Formula	System	Theory	Remark	Result
non-crystalline SiO2 with 4.1 surface OH groups per square nanometer	reaction O-H* + Ru(C6H6)(chd) → O-Ru(C6H6)(chd·H)* (Ru(C6H6)(chd) = (benzene)(1,3-cyclohexadiene)ruthenium) at a full inhibitor layer of acetic acid (bound by AcOH + OH* → C2H3O2* + H2O; 3.4 per nm²), less one molecule per cell,, supercell area 1.45 nm², p_gas = 10 Pa	transition-state theory on r²SCAN+rVV10	not checked against measurements; a spectator ligand has slipped on or left its metal; an unconfirmed saddle; one patch of a glass that a learned potential made; the product can fall back, so it assumes a further step that takes 1 s; the slab has a lower form; with estimated vibrations	log10 of the net turnover frequency in s⁻¹ at 150 °C, neglecting competing reactions -19.5; log10 of the net turnover frequency in s⁻¹ at 250 °C, neglecting competing reactions -18.7; log10 of the net turnover frequency in s⁻¹ at 350 °C, neglecting competing reactions -18.2
Cu2O(100) with 5.6 bridging OH per nm² (a model of copper's native oxide)	reaction [C2H5O]* + MoCl5 → Cl* + [C2H5O]MoCl4 at a full inhibitor layer of ethanol (bound by EtOH + OH* → C2H5O* + H2O; 5.6 per nm²), 1.43 nm² cell, gas at 10 Pa	transition-state theory on optB88-vdW//r²SCAN+rVV10	not checked against measurements; from a constrained structure, not a true saddle; other bonds change too; the adsorbed precursor is ionized, so this holds only at about one per cell; with estimated vibrations	log10 of the net turnover frequency in s⁻¹ at 250 °C, neglecting competing reactions -0.3; log10 of the net turnover frequency in s⁻¹ at 400 °C, neglecting competing reactions -0.2; log10 of the net turnover frequency in s⁻¹ at 550 °C, neglecting competing reactions 0.0